Compound  Space group  System  Theory  Remark  Result
cleavage of one Al–Cl bond of Al(acac)Cl<sub>2</sub>* to yield Al(acac)Cl* and Cl* on the Al/Sc-terminated (111) surface of Al<sub>3</sub>Sc  -  acac: acetylacetonate  rev-vdW-DF2  this method puts whole depositions too far uphill  reaction energy (each species adsorbed separately) 0.20 eV
tetragonal HfSiO<sub>4</sub>  #141  Si-site P (P<sub>Si</sub>), charge -2, spin 1/2, about C1 symmetry, nucleus: O with 1 Si at 1.66 Å and 2 Hf at 2.06 to 2.30 Å, 2.88 Å from the atom with the most spin  r2SCAN on HSE06 geometries  this charge is never the stable one; in a test radical the isotropic part was over 25% off the all-electron value  isotropic ¹⁷O hyperfine coupling a -14.6 MHz; axial ¹⁷O hyperfine coupling b (A∥ = a + 2b) -1.91 MHz
beta-Si<sub>3</sub>N<sub>4</sub>  -  Si-site Pt (Pt<sub>Si</sub>), lowest-energy configuration for each charge state  HSE06 hybrid DFT  not checked against measurements  transition level above valence band (0/-1) 2.07 eV; pressure coefficient of the transition level's height above the valence band (0/-1) 13 meV/GPa; pressure coefficient of the transition level's depth below the conduction band (0/-1) 1 meV/GPa
gaseous GaO(OH)  -  name: hydroxooxogallium  ωB97X-D3(BJ)  -  harmonic wavenumber (mode 1 of 6 in ascending order) 186 cm-1; harmonic wavenumber (mode 2 of 6 in ascending order) 196 cm-1; harmonic wavenumber (mode 3 of 6 in ascending order) 718 cm-1; harmonic wavenumber (mode 4 of 6 in ascending order) 826 cm-1; harmonic wavenumber (mode 5 of 6 in ascending order) 984 cm-1; harmonic wavenumber (mode 6 of 6 in ascending order) 3896 cm-1
the reaction BHN(C(CH3)(NCH3))(CH3)* → BN(C(CH3)(NCH3))(CH3)* + H* on Cu(111)  -  -  rev-vdW-DF2  not checked against measurements  reaction energy (each species adsorbed separately) -0.01 eV
monoclinic La<sub>4</sub>B<sub>2</sub>CI<sub>5</sub>  #12  crystal structure from r²SCAN, cell edges b, c, a in order of increasing length  r2SCAN + Boltzmann transport with a constant mean free path  not checked against measurements; without dispersion, so weakly bound layers or chains may lie too far apart  transverse orbital magnetoresistance Δρ/ρ (averaged over three axes, with field times mean free path at 100 T nm) 1.6 %; transverse orbital magnetoresistance Δρ/ρ (averaged over three axes, with field times mean free path at 1000 T nm) 140 %; longitudinal orbital magnetoresistance Δρ/ρ (averaged over three axes, with field times mean free path at 100 T nm) 1.0 %; longitudinal orbital magnetoresistance Δρ/ρ (averaged over three axes, with field times mean free path at 1000 T nm) 41 %
a-Ga-Zn-O (cation ratio Ga:Zn = 2:1)  -  H atom (neighbours Zn at 1.71 Å (which has 3 O), Ga at 1.76 Å (4 O); nearest O at 2.45 and 2.56 Å) at an O vacancy holding one H (charge 0; as H on metal; the missing O was bonded to 2 Ga and 2 Zn; nearest metals Zn at 1.7 Å, Ga at 2.1 Å, Zn at 2.4 Å, Ga at 2.5 Å and Ga at 3.5 Å)  r2SCAN meta-GGA  a learned potential made the glass; this form is never the stable one in HSE06  net s spin on the atom (in its PAW sphere) 0.001 electrons
monoclinic HfO<sub>2</sub>  #14  vacancy-vacancy pair (Va<sub>O</sub>–Va<sub>O</sub>), lowest-energy configuration for each charge state  r2SCAN meta-GGA  the pair may not be bound; its two charges lie on unlike sites or axes; not checked against measurements  transition level above valence band (+4/+3) 2.35 eV; pressure coefficient of the transition level's height above the valence band (+4/+3) -38 meV/GPa; pressure coefficient of the transition level's depth below the conduction band (+4/+3) 43 meV/GPa
wurtzite GaN with 16.7% Zn and 16.7% Si on the cation sublattice  -  zero pressure, single Ga<sub>32</sub>Zn<sub>8</sub>Si<sub>8</sub>N<sub>48</sub> SQS realization, uniform (no nucleation or domain walls) switching through the layered hexagonal structure  DFT-LDA  not checked against measurements  switching barrier 466.2 meV per formula unit; energy of the reversed state relative to the start, with the dopants left in place 1.8 meV per formula unit; spontaneous polarization (half the charge switched along c) 139.7 μC/cm²
wurtzite GaN with 4.17% Mg and 2.08% Nb on the cation sublattice  -  no applied stress, one SQS realization with cell contents Ga<sub>45</sub>Mg<sub>2</sub>NbN<sub>48</sub>, uniformly poled (one domain)  r2SCAN+rVV10  this method missed its lab check  piezoelectric constant d33 3.1 pm/V; piezoelectric constant d31 -1.6 pm/V; piezoelectric constant d15 -3.3 pm/V; piezoelectric constant d33,f of a clamped film (along c) 2.29 pm/V
OH-terminated amorphous SiO<sub>2</sub> (4.1 OH nm⁻²)  -  adsorbed product of the step O-SiHCl2* + H2O → O-SiHCl(OH)* + HCl (earlier: SiHCl3 binds at O-H and loses Cl as HCl), adsorption density 0.69 nm⁻²  r2SCAN on r2SCAN+rVV10 geometries  one small patch, and a learned potential made the glass; the surface is metastable, as it has a lower form; the product may have lower forms  shift of the vacuum level by the adsorbate (relative to the adsorbate-free surface) 0.18 eV
amorphous In-Ga-Zn-O (In:Ga:Zn = 5:1:6)  -  O atom (neighbours Zn at 1.93 Å (which has 4 O), In at 2.03 Å (6 O), In at 2.25 Å (6 O)), melt-quench model no. 4, without defects, 1 eV smearing, energy calibration from the experimental ZnO peak position  r2SCAN with half a core hole  not checked against measurements; a learned potential made the glass  peak cross-section of the O K-edge absorption (1st of 2 peaks) 1.02 Mb; peak cross-section of the O K-edge absorption (2nd of 2 peaks) 0.94 Mb